At the r2SCAN+rVV10 level, Ag8GeTe6 in #1 shows a Te 5s-band center vs. VBM (occupied states) of -11.26 eV, a number of electrons in occupied 5p states per Te atom of 4.6 and a Te 5p-band center vs. VBM (occupied states) of -2.77 eV.
According to r2SCAN+rVV10, Rb2EuCl5 in Pnma has a Cl 3p-band center vs. VBM (occupied states) of -1.13 eV.
At the r2SCAN+rVV10 level, UCs2As2S6 in #12 shows an As 4s-band center vs. VBM (occupied states) of -10.17 eV, a number of electrons in occupied 4p states per As atom of 2.9, a number of electrons in occupied 3p states per S atom of 4.5 and a S 3p-band center vs. VBM (occupied states) of -1.89 eV.
According to r2SCAN meta-GGA, PaIrS4 (protactinium iridium sulfide) in #66 has a S 3p-band center vs. VBM (occupied states) of -2.98 eV.
According to r2SCAN+rVV10, HfHSeI in #160 has an I 5p-band center vs. VBM (occupied states) of -3.28 eV.
According to r2SCAN+rVV10, Cs2Yb2BiAs (cesium ytterbium bismuth arsenide) in #99 has an As 4p-band center vs. VBM (occupied states) of -2.50 eV.
According to r2SCAN+rVV10, Ba3Ga2Bi4 in C2/c has a Bi 6s-band center vs. VBM (occupied states) of -10.79 eV, a number of electrons in occupied 6p states per Bi atom of 4.1 and a Bi 6p-band center vs. VBM (occupied states) of -2.03 eV.
At the r2SCAN+rVV10 level, Bi3SeBr7 in #156 shows a Br 4p-band center vs. VBM (occupied states) of -1.69 eV.
According to r2SCAN+U, RbCa2NpBr8 (rubidium calcium neptunium bromide) in #10 has a Br 4p-band center vs. VBM (occupied states) of -2.16 eV.
At the r2SCAN+rVV10 level, CsCeHgTe3 (cesium cerium mercury telluride) in #63 shows a Hg 5d-band center vs. VBM (occupied states) of -7.44 eV, a number of electrons in occupied 5s states per Te atom of 1.8, a Te 5s-band center vs. VBM (occupied states) of -10.97 eV, a number of electrons in occupied 5p states per Te atom of 4.7 and a Te 5p-band center vs. VBM (occupied states) of -2.15 eV.
According to r2SCAN+rVV10, Rb3SbS4 in #62 has a S 3p-band center vs. VBM (occupied states) of -1.14 eV.
At the r2SCAN+rVV10 level, Ba2GeS4 in P21/m shows a S 3p-band center vs. VBM (occupied states) of -1.70 eV.
At the r2SCAN+rVV10 level, RbTl3Br6 (rubidium thallium bromide) in #14 shows a Br 4p-band center vs. VBM (occupied states) of -1.39 eV.
At the r2SCAN+rVV10 level, NbRb2Se2S in #12 shows a S 3p-band center vs. VBM (occupied states) of -3.49 eV.
According to r2SCAN+rVV10, Rb2Ce2MgSe6 (rubidium cerium magnesium selenide) in #12 has a Se 4p-band center vs. VBM (occupied states) of -1.07 eV.
At the r2SCAN+rVV10 level, TlCaHgBr5 (thallium calcium mercury bromide) in #15 shows a Br 4p-band center vs. VBM (occupied states) of -1.31 eV.